Simulation summary

Task: estimate the transition-state theory on r²SCAN-D4//PBE0-D3(BJ) with Lindemann falloff result for the gas-phase reaction Al(Me-amd)(C2H5)2 → AlH(Me-amd)(C2H5) + C2H4 (Me-amd: N,N'-dimethylacetamidinate) (remark: the same calculation in ωB97M-V missed its lab check on main-group rates).
Answer: log10 of the rate constant in s⁻¹ (300 °C, in 100 Pa of N2) -4.4

Task: estimate the RPBE + harmonic transition-state theory on rescaled rev-vdW-DF2 geometries and vibrations result for outward hopping of atomic H at the Ru(0001) facet (the most weakly bound atom of an adsorbed layer of 15.7 H atoms/nm² (9 per cell), with the others left on the surface, from its most stable site up to 2.15 Å deep to that on the surface, no tunneling) (remark: not checked against measurements).
Answer: log10 of the rate constant in s⁻¹ (200 °C) 12.0, log10 of the rate constant in s⁻¹ (300 °C) 12.2 and log10 of the rate constant in s⁻¹ (400 °C) 12.3